Simulation summary

r2SCAN meta-GGA gives the TiMo<sub>2</sub> (001) surface [Fmmm] (film 6.6 angstroms in thickness) a near-Fermi-level density of states (DOS, window half-width ≈ 0.2 eV) of 1.086 states/eV per atom.
r2SCAN+rVV10 predicts that the (110) surface of EuB6 [Pm-3m] (8.8 Å film) (remark: doubtful) has a near-Fermi-level density of states (DOS, window half-width ≈ 0.2 eV) of 0.394 states/eV per atom and a spin polarisation of the electronic states near the Fermi level of 55.24 %.
DFT (PBE) predicts that the Ta<sub>2</sub>NbGe<sub>6</sub> (001) surface [C222] (film 6.8 angstroms in thickness) has a near-Fermi-level density of states (DOS, window half-width ≈ 0.2 eV) of 0.952 states/eV per atom.
DFT (PBE) gives the Au<sub>3</sub>Zn (111) surface [Pm-3m] (film 9.3 angstroms in thickness) (remark: doubtful: the k-mesh, or the interpolation on it, may be too coarse) a near-Fermi-level density of states (DOS, window half-width ≈ 0.2 eV) of 0.229 states/eV per atom.